DFT results

α-cristobalite SiO₂(101) with a single-silanol density of 4.9 nm⁻², band of the bend of OH bonded to B (mixed with the Si-O stretch of O bonded to B and Si; B-O stretch of O bonded to B and Si; the higher in wavenumber of 2 such; one mode per cell) at the reacting site before the step B-O-H* + HfCl4 → B-O-HfCl3* + HCl (earlier: BCl3 binds at O-H and loses Cl as HCl, then H2O replaces the grafted group's Cl with OH, releasing HCl (twice)), 1.6 nm² cell by DFT-PBEsol (remark: not checked against measurements) → integrated IR absorption intensity per cell, polarised along the surface normal 62 km/mol
H-terminated Ge(100)-(2×1) (one H per dimer atom), band of the C-C stretch of CH3 bonded to C (mixed with the rock of CH3 bonded to C; N-C stretch of CH2 bonded to C and N; the lower in wavenumber of 2 such; 3 modes per cell) at the reacting site after the step Ge-H* + Hf(NEtMe)4 → Ge-Hf(NEtMe)3* + HNEtMe, 1.3 nm² cell by DFT-PBEsol (remark: not checked against measurements; the product may have lower forms; rough, from few k-points) → IR intensity per cell summed over both in-plane directions 100 km/mol
clean Ir(111) surface, band of the bend of CH bonded to two C and Ru (mixed with the C-C stretch of CH bonded to two C and Ru; twist of CH2 bonded to two C; the 2nd highest in wavenumber of 5 such; 4 modes per cell) at the reacting site after the step Ru(EtCp)2 → C14H17Ru* + H* (Ru(EtCp)2 dissociates at a C-H bond of an ethyl's CH3), 1.0 nm² cell by rev-vdW-DF2 (remark: not checked against measurements; the product may have lower forms) → integrated IR absorption intensity per cell, polarised along the surface normal 1.2 km/mol
Si(100)-(2×1), with one H on each dimer atom, band of the rock of CH3 bonded to C (mixed with the bend of CH bonded to two C and Hf; the higher in wavenumber of 2 such; 2 modes per cell) at the reacting site after the step Si-H* + Hf(MeCp)2Me(OMe) → Si-Hf(MeCp)2(OMe)* + CH4, 1.2 nm² cell by rev-vdW-DF2 (remark: not checked against measurements; the product may have lower forms) → integrated IR absorption intensity per cell, polarised along the surface normal 4.5 km/mol
HfO₂(1̄11) (monoclinic, hydroxylated, terminal OH 2.3/nm², bridging OH 2.3/nm²), band of the bend of OH bonded to Hf (one mode per cell) at the reacting site before the step O-H* + SiH3(NSi2H6) → O-SiH3* + disilazane, 1.3 nm² cell by rev-vdW-DF2 (remark: not checked against measurements) → integrated IR absorption intensity per cell, polarised along the surface normal 21 km/mol
amorphous InGaZnO4 with 6.9 OH per nm², band of the Si-H stretch of SiH3 bonded to O (the 3rd highest in wavenumber of 3 such; one mode per cell) at the reacting site after the step O-H* + SiH3(NiPr2) → O-SiH3* + HNiPr2, 1.2 nm² cell by rev-vdW-DF2 (remark: not checked against measurements; one small patch, and a learned potential made the glass; the product may have lower forms) → integrated IR absorption intensity per cell, polarised along the surface normal 1.2 km/mol
clean Mo(110) surface, band of the rock of NH2 bonded to Mo and N (mixed with the twist of NH2 bonded to Mo and N; bend of NH bonded to two Mo and N; one mode per cell) at the reacting site after the step N2H4 → NHNH2* + H* (N2H4 dissociates at a bond to H), 1.1 nm² cell by rev-vdW-DF2 (remark: not checked against measurements; the product may have lower forms) → integrated IR absorption intensity per cell, polarised along the surface normal 0.0 km/mol
β-Si₃N₄(0001) surface terminated with 6.0 NH₂ and 6.0 NH per nm², band of the antisymmetric Si-N stretch of N bonded to Hf and two Si (one mode per cell) at the reacting site after the step N-H* + N-Hf(NH2)3* → (N)2Hf(NH2)2* + NH3 (earlier: HfCl4 binds at N-H and loses Cl as HCl, then NH3 replaces the grafted group's Cl with NH2, releasing HCl (three times)), 1.5 nm² cell by r²SCAN+rVV10 (remark: not checked against measurements; the product may have lower forms) → integrated IR absorption intensity per cell, polarised along the surface normal 36 km/mol
(101̄0) surface of AlN with one OH group bonded to each outermost aluminum and one hydrogen atom to each outermost nitrogen, band of the Al-O stretch of OH bonded to Al (2 modes per cell) at the reacting site after the step O-H* + HfCl4 → O-HfCl3* + HCl, 0.9 nm² cell by DFT-PBEsol (remark: not checked against measurements; the product may have lower forms) → integrated IR absorption intensity per cell, polarised along the surface normal 13 km/mol
clean Ru(0001) surface, band of the C-O stretch of CO bonded to Ru (mixed with the C-O stretch of CO bonded to W; one mode per cell) at the reacting site after the step W(CO)6 → W(CO)5* + CO*, 1.0 nm² cell by rev-vdW-DF2 (remark: not checked against measurements; the product may have lower forms) → integrated IR absorption intensity per cell, polarised along the surface normal 12 km/mol